formula & symmetry & case & theory & calculated band gap E$_g$ [eV] & expt. \\
\hline
ordered Si$_{0.5}$Ge$_{0.5}$ & R$\bar{3}$m & - & HSE06 & 0.84 & Si0.5Ge0.5 (alloy, amorphous): optical gap = 1.45 eV (film, hydrogenated a-Si,Ge:H, about 50 at.% Ge, glow discharge, Tauc plot) \\
GaGeTe (gallium germanium telluride) & C2/m & - & HSE06 & 0.89 & - \\
TaCo2Al & Fm-3m & -1.5% biaxial strain in the (001) plane & r2SCAN+rVV10 & 0.00 & - \\
ordered Al$_{0.5}$In$_{0.5}$P$_{0.5}$As$_{0.25}$Sb$_{0.25}$ & P1 & - & SOGGA & 0.78 & - \\
TaLaMg$_2$O$_6$ & C2/m & - & LDA & 3.06 & - \\
AcSBr & P4/nmm & - & HSE06 & 4.16 & - \\
Nb$_4$Ta$_3$ & I4/mmm & +1.5% biaxial strain parallel to (110) & HSEsol & 0.00 & - \\
GaV$_5$ & Cmmm & fixed V$_5$Si cell & PBEsol & 0.00 & - \\
HfSrP$_2$O$_8$ & P$\bar{3}$m1 & - & r2SCAN+D3(BJ) & 4.86 & - \\
SnPbInI7 & Cm & - & PBEsol & 1.36 & - \\
Pd$_2$Ca & Imma & - & r2SCAN & 0.00 & - \\
In$_2$Cd$_2$Zn$_3$S$_8$ & F222 & -2.4% biaxial strain parallel to (001) & HSEsol & 2.30 & - \\
ordered SbGaS$_{2.5}$Se$_{0.5}$ & C2 & - & rev-vdW-DF2 & 1.29 & - \\
InNaCs$_2$Br$_2$Cl$_4$ & I4/mmm & - & r2SCAN+D3(BJ) & 3.24 & - \\
GaAl3AsSb3 & R3m & +3% uniaxial strain along [1-100], other dimensions held & HSE06 & 0.63 & - \\
MoN2F4 & P-1 & +1.6% uniaxial strain along [100] & HISS & 3.38 & - \\
Al$_4$Ni$_2$ScCa & Amm2 & - & HSE06 & 0.00 & - \\
Ba$_2$GeO$_4$ (dibarium germanate) & I4/mmm & - & GW (G0W0 from PBEsol) & 4.18 & - \\
CBrN & Pmmn & - & DD-RSH-CAM & 8.86 & - \\
P (elemental phosphorus) & Amm2 & +2% equibiaxial strain in (001), other strain components zero & revPBE0 & 2.40 & unstrained P (black phosphorus, Cmce): band gap = 0.31 eV (300 K) \\
ordered In$_{0.25}$Al$_{0.75}$Sb$_{0.5}$As$_{0.5}$ & P3m1 & - & HSE06 & 0.42 & - \\
SnSi3 & R3m & - & BLYP & 0.00 & - \\
Rb$_4$HIBr$_2$ & P2/m & - & N12-SX & 4.11 & - \\
MnHf$_2$N & Cmcm & - & PBEsol+DMFT & 0.00 & - \\